Computed values

r²SCAN gives MgRuSi in Pnma a bulk modulus of 145 GPa.
r2SCAN shifted to the HSE06 gap gives Pb<sub>2</sub>CuNpS<sub>5</sub> in Cmc2<sub>1</sub> a calculated onset above band gap of 0.38 eV, an onset of direct absorption at 10 per μm of 1.28 eV, a direct absorption at 589 nm of 17 per μm and an efficiency of an ideal solar cell 0.5 μm thick by direct absorption of 10.2 %.
r²SCAN predicts that V2Ni9Ag in P4/mmm has an absorption of a small sphere in water (400 to 700 nm) of 9.3 μm²/μm³ and an absorption of a small sphere in water (700 to 1350 nm) of 2.3 μm²/μm³.
r2SCAN+rVV10 predicts that tetragonal BiOBr in P4/nmm has an electrons per atom (filled shells, Bi 6s) of 1.8, a band centre from the valence band top (filled shells, Bi 6s) of -8.53 eV, an electrons per atom (filled shells, Bi 6p) of 1.4, a band centre from the valence band top (filled shells, Bi 6p) of -3.48 eV, an electrons per atom (filled shells, O 2p) of 5.0 and a band centre from the valence band top (filled shells, O 2p) of -2.86 eV.
r2SCAN+rVV10 predicts that InGa<sub>2</sub>Te<sub>4</sub> in P-42m has a states at the Fermi level per eV per atom of its element (In 5s) of 0.12, a states at the Fermi level per eV per atom of its element (In 5p) of 0.083, a states at the Fermi level per eV per atom of its element (Ga 4s) of 0.36, a states at the Fermi level per eV per atom of its element (Ga 4p) of 0.17, a states at the Fermi level per eV per atom of its element (Te 5s) of 0.038 and a states at the Fermi level per eV per atom of its element (Te 5p) of 0.27.
r2SCAN+rVV10 predicts that Eu<sub>3</sub>CdO in Pm-3m has an electrons per atom (filled shells, Eu 5d) of 1.5, a band centre from the Fermi level (filled shells, Eu 5d) of -1.91 eV, an electrons per atom (filled shells, Eu 4f) of 6.8, a band centre from the Fermi level (filled shells, Eu 4f) of -0.39 eV, an electrons per atom (filled shells, Cd 4d) of 9.9 and a band centre from the Fermi level (filled shells, Cd 4d) of -8.63 eV.
r²SCAN gives Mg<sub>5</sub>Pt<sub>2</sub>Ag in Pbam an interband ε2 (0.5 eV) of 146, an interband ε2 (0.75 eV) of 84, an interband ε2 (1 eV) of 54, an interband ε2 (1.25 eV) of 30, an interband ε2 (1.5 eV) of 19 and an interband ε2 (2 eV) of 8.2.
r2SCAN+rVV10 gives MnMoS4 in Cmm2 an electrons per atom (filled shells, Mn 3d) of 5.6, a band centre from the valence band top (filled shells, Mn 3d) of -3.05 eV, an electrons per atom (filled shells, Mo 4d) of 5.1, a band centre from the valence band top (filled shells, Mo 4d) of -3.97 eV, an electrons per atom (filled shells, S 3p) of 4.3 and a band centre from the valence band top (filled shells, S 3p) of -4.06 eV.
r²SCAN predicts that Eu<sub>3</sub>Al<sub>2</sub>Ge<sub>4</sub> in C2/m has a volume of 22.9 Å³ per atom.
r²SCAN gives Mg2MoRh5B2 in P4/mbm an electrons per atom (filled shells, Mo 4d) of 5.1, a band centre from the Fermi level (filled shells, Mo 4d) of -3.04 eV, an electrons per atom (filled shells, Rh 4d) of 8.3, a band centre from the Fermi level (filled shells, Rh 4d) of -3.30 eV, an electrons per atom (filled shells, B 2p) of 2.5 and a band centre from the Fermi level (filled shells, B 2p) of -4.91 eV.
r²SCAN gives the Mössbauer hyperfine parameters of 193Ir in Ac<sub>2</sub>AuIrO<sub>8</sub> in P-1 an isomer shift against Ir metal (Ir) of 1.30 mm/s.
r²SCAN predicts that RbKRuO<sub>4</sub> in P2<sub>1</sub>/m has an electron mass (at 9° from the normal to the ab plane) of 19 m_e, an electron mass (at 9° from a) of 31 m_e and an electron mass (along b) of 38 m_e.
r²SCAN gives W<sub>2</sub>FeB<sub>2</sub> in P4/mbm a resistivity times mean free path along worst axis of 14.2 ×10⁻¹⁶ Ω m².
r2SCAN+rVV10 gives Sb<sub>2</sub>S in P-3m1 an electrons per atom (filled shells, Sb 5s) of 1.8, a band centre from the Fermi level (filled shells, Sb 5s) of -9.17 eV, an electrons per atom (filled shells, Sb 5p) of 2.9, a band centre from the Fermi level (filled shells, Sb 5p) of -3.76 eV, an electrons per atom (filled shells, S 3p) of 4.6 and a band centre from the Fermi level (filled shells, S 3p) of -3.88 eV.
r²SCAN predicts that Ag<sub>2</sub>Zn<sub>3</sub>F<sub>8</sub> in C2/m has a field gradient Vzz (Ag) of 3.40 ×10²¹ V/m² and a field gradient's asymmetry (Ag) of 0.53.
r²SCAN gives V<sub>3</sub>PdAu in I4mm a states at the Fermi level per eV per atom of its element (V 3d) of 0.91, a states at the Fermi level per eV per atom of its element (Pd 4d) of 0.29 and a states at the Fermi level per eV per atom of its element (Au 5d) of 0.11.